First-principles data

Calculations on Zr2NiSi (space group P21/m) with r²SCAN yield a mean distance from the Si site to its 2 nearest neighbours of 2.362 Å.